Calculated properties

## monoclinic PbGa2NpCl8 [P2/m, No. 10]
HSE06 results
calculated band gap Eg: 2.02 eV

## monoclinic Rb5PaSe5 [C2/m, No. 12]
HSE06 results
calculated band gap Eg: 2.62 eV

## monoclinic TiSi2O6 [C2/c, No. 15]
HSE06 results
calculated band gap Eg: 5.22 eV

## monoclinic NICl [P2_1/c, No. 14]
r²SCAN+rVV10 results
calculated band gap Eg: 1.62 eV

## orthorhombic Nd3N2SeBr [Pnma, No. 62]
HSE06 results
remark: 4f levels left out
calculated band gap Eg: 1.84 eV

## monoclinic Sc4Nb2In3N3 [C2/c, No. 15]
r2SCAN results
calculated band gap Eg: 0.00 eV

## rhombohedral Mg3PdZn8 [R3m, No. 160]
r2SCAN results
calculated band gap Eg: 0.00 eV

## triclinic PtTeBr2 [P-1, No. 2]
HSE06 results
calculated band gap Eg: 1.18 eV

## Y3Fe6Al2 [Im-3m]
r2SCAN results
calculated band gap Eg: 0.00 eV

## orthorhombic Sm2US5 [Pnma, No. 62]
HSE06 results
remark: 4f levels left out
calculated band gap Eg: 1.54 eV

## orthorhombic V3P6O20 [C222_1, No. 20]
HSE06 results
calculated band gap Eg: 1.98 eV

## RbHTeOF4 [C2/c]
r2SCAN results
calculated band gap Eg: 5.67 eV

## orthorhombic PbZnO2 [Pmn2_1, No. 31]
HSE06 results
calculated band gap Eg: 3.50 eV

## monoclinic TlCrO4Br [C2/m, No. 12]
HSE06 results
calculated band gap Eg: 2.51 eV

## monoclinic CsHICl [Pm, No. 6]
HSE06 results
calculated band gap Eg: 4.98 eV

## tetragonal LiBaAlBi2 [I-4m2, No. 119]
r²SCAN+rVV10 results
calculated band gap Eg: 0.28 eV